Li₄Ag₃ (space group I4/mmm) | PET-OMAD-S (machine-learned potential) (remark: without LO-TO splitting) | maximum zone-center phonon frequency (no LO-TO splitting): 384 1/cm
MgLa₃Fe (space group Pm-3m) | MACE-MPA-0 (machine-learned potential) (remark: without LO-TO splitting) | maximum zone-center phonon frequency (no LO-TO splitting): 160 1/cm